Computed values

compound	method	density of states within about 0.4 eV of the Fermi level [states/eV per atom]
body-centered cubic Ag	revPBE	0.285